DFT results

| Crystal | Symmetry | Case | Theory | Remark | Binding energy of interstitial P to the vacancy (positive if they attract, without zero-point energy) [eV] | Binding energy of interstitial P to the vacancy (positive if they attract, with zero-point energy from r2SCAN) [eV] |
|---|---|---|---|---|---|---|
| copper dialuminide (CuAl2) | I4/mcm | phosphorus trapped by the copper vacancy, P adjacent to 2 Cu and 8 Al | r2SCAN+rVV10 on rescaled r2SCAN geometries | not checked against measurements | 1.29 | 1.31 |